Simulation summary

| formula | symmetry | case | method | remark | result |
|---|---|---|---|---|---|
| copper aluminum oxide (CuAlO$_2$) | Pna2$_1$ | - | HSE06 | - | calculated E$_g$ 2.17 eV |
| Ca2Zn4Al3Ga | C222 | - | optB86b-vdW | doubtful: it includes the strain energy of another functional's geometry | formation energy -0.33 eV atom⁻¹ |
| tetragonal lanthanum niobate | - | under biaxial strain of +1.6% in the (001) plane, other dimensions fixed | r2SCAN | - | strain energy 6.832 meV/atom; mean biaxial stress (tension positive) 4.622 GPa |
| Sc$_2$Ga | I4/mmm | - | MACE-MPA-0 (machine-learned potential) | - | formation energy -0.41 eV atom⁻¹ |
| Sn$_7$C | Pmm2 | - | SCAN | doubtful: it includes the strain energy of another functional's geometry | formation energy 0.39 eV atom⁻¹ |
| AgHg$_2$BSe$_4$ | I$\bar{4}$ | (001) in-plane biaxial strain of +1.6% | optPBE-vdW | without LO-TO splitting | highest phonon wavenumber at q = 0 (without LO–TO splitting) 491 cm⁻¹ |
| ordered CaAuAs$_{0.75}$P$_{0.25}$ | Cm | - | PET-OMat-S+D3(BJ) (machine-learned potential) | - | formation energy -0.88 eV atom⁻¹ |
| PTaO4 | Amm2 | - | MACE-MPA-0+D3(BJ) (machine-learned potential) | - | Debye characteristic temperature from elastic data 357.1 K |
| 4H-Au | P63/mmc | started as P63/mmc | rSCAN | - | electronic density of states near the Fermi level (within about 0.2 eV) 0.274 states/eV per atom |
| TaTi$_2$SiC$_4$ | P3m1 | - | PET-OMat-S (machine-learned potential) | - | mean atomic volume 12.9 Å3/atom |
| V$_2$Co$_3$ | I4/mmm | at a pressure of 4 GPa | PBEsol | - | electronic density of states near the Fermi level (within about 0.2 eV) 0.955 states/eV per atom; spin polarization near the Fermi level -18.21 %; largest on-site spin moment 1.120 Bohr magnetons |
| NbIrGa | P$\bar{6}$2m | - | r2SCAN | - | mean atomic volume 15.5 Å3/atom |